revPBE+D3(BJ) run on InGaPAs in R3m, (11-20) surface, 6.2 Å film finished: ionization potential = 5.07 eV
DFT-LDA run on rhombohedral GaAlNP(112̄0) in R3m, film thickness 5.3 Å finished: ionization potential = 5.40 eV
PBEsol+D3(BJ) run on PbI2 in P63mc, sheet, 2 layers finished: ionization potential = 6.27 eV
PBE+D3 run on trigonal InGaSSe in P3m1, nanosheet, thickness of 4 layers (remark: doubtful) finished: ionization potential = 6.06 eV
PBE0@PBE run on monoclinic InGa₅As₆(010) in Cm, film thickness 18.2 Å finished: ionization potential = 5.58 eV
PBE+D3(BJ) run on 3R-MoSe2 in R3m, sheet, 3 layers (remark: doubtful) finished: ionization potential = 5.00 eV
r2SCAN+D3(BJ)-ATM run on Mg4Zn3O7 in C2/m, (001) surface, 13.4 Å film finished: ionization potential = 5.50 eV
GGA-PBEsol run on Al2O3 in R3m, (11-20) surface, 10.6 Å film finished: ionization potential = 6.75 eV
GGA-PBEsol run on Hg2SSe in P3m1, (11-20) surface, 4.2 Å film finished: ionization potential = 5.40 eV
DFT-LDA run on rhombohedral ReAg₂Cl₆ in R3̄, nanosheet, thickness of 2 layers finished: ionization potential = 6.27 eV
HSE run on SrCaH4, (010) film, about 14 Å thick (on the ordered crystal's own axes), with Br for the outermost H finished: ionization potential = 6.47 eV
DFT-LDA run on In2AlPAs2 in Cm, (010) surface, 6.3 Å film finished: ionization potential = 5.35 eV
HSE06@PBE run on anatase-type stannic oxide(100) in I4₁/amd, film thickness 4.0 Å finished: ionization potential = 8.69 eV [experiment: SnO2 (P42/mnm): ionisation energy = 8.6 eV]
GGA-PBEsol run on alpha-PtO2 in P-3m1, sheet, 4 layers finished: ionization potential = 6.91 eV
HSE06@PBE run on monoclinic HZO(001) in P2₁, film thickness 15.6 Å finished: ionization potential = 5.74 eV
rSCAN run on alpha-gallium(III) oxide(0001) in R3̄c, film thickness 6.7 Å finished: ionization potential = 7.70 eV